DFT results

MAX-phase niobium gallium carbide was studied in r²SCAN, where its 2p orbital population per C atom (occupied states) equals 3.1 and its normalized first moment of the occupied C 2p projected density of states about E_F equals -4.76 eV.
Within r2SCAN+U shifted to the HSE06 gap, NaMnCrCl₆ (space group P-31c, trigonal) is found to have a static refractive index n(0) of 1.81, an optical dielectric constant of 3.29, a refractive index at 589 nm of 1.86, a long-wavelength birefringence of 0.032, a Δn(589 nm) of 0.037 and a constringence of 23.
Within HSE06, Ga2VI8 (space group C2/m) is found to have a calculated E_g^dir of 2.53 eV and a calculated electronic band gap E_g with SOC included of 2.47 eV.
Within r2SCAN+rVV10, AgInBi (space group Immm, orthorhombic) is found to have a V_zz at the Ag nucleus of -2.99 ×10²¹ V/m², an EFG asymmetry parameter η at the Ag site of 0.07, a V_zz at the In nucleus of 7.17 ×10²¹ V/m², an EFG asymmetry parameter η at the In site of 0.66, an absolute value of the nuclear quadrupole coupling constant of indium of 134 MHz and a highest nuclear quadrupole resonance frequency of indium of 21.5 MHz.
Within r2SCAN+U, RbFeRu₂O₈ (space group C2/m, monoclinic) is found to have a calculated energy band gap of 0.7 eV.
Pd₂AgSb₂ (space group C2/m, monoclinic) was studied in r²SCAN, where its electronic density of states N(E_F) with SO coupling equals 0.34 per eV per atom.
Within GW (G0W0 from r2SCAN), SrZrGe₂O₇ (space group C2, monoclinic) is found to have a calculated energy band gap of 6.6 eV.
Li₄(O₂)₉ (space group P2₁/c, monoclinic) was studied in r2SCAN shifted to the HSE06 gap, where its static refractive index n(0) equals 2.17, its optical dielectric constant equals 4.71, its refractive index at 589 nm equals 0.62, its long-wavelength birefringence equals 0.374, its Δn(589 nm) equals 0.271 and its direct absorption edge (α = 1 μm⁻¹) equals 1.05 eV.